DFT results

## nickel orthogermanate (Fd$\bar{3}$m), non-spin-polarized
PBEsol+U results
remark: doubtful: it includes the strain energy of another functional's geometry
total energy minus that of the run with ferromagnetic starting moments: 1988 meV per Ni atom

## Ca$_{2}$GdGaAs$_{3}$ (Pnma)
PBE+U results
a-axis lattice constant: 12.78 Å
b-axis length: 4.195 Å
cell parameter along the c axis: 13.13 Å